Computed values

TiVO3 (space group R32), neutral Ti-on-V antisite, 40-atom cell
functional: DFT-HSE06
theoretical largest eigenvalue gap in the neighborhood of the Fermi level: 0.375 eV
theoretical electronic gap between occupied and empty levels: 0.000 eV
total magnetic moment per cell: 1 μB
largest on-site spin moment: 2.320 μB

β-Si3N4, point defect Mn(Si), on 1 of 18 sublattice sites
functional: DFT-HSE06
theoretical largest eigenvalue gap in the neighborhood of the Fermi level: 1.722 eV
theoretical electronic gap between occupied and empty levels: 1.722 eV
total magnetic moment per cell: 3 μB
largest on-site spin moment: 2.540 μB
measured: undoped Si3N4 (amorphous): band gap 5.0 eV (approximate value)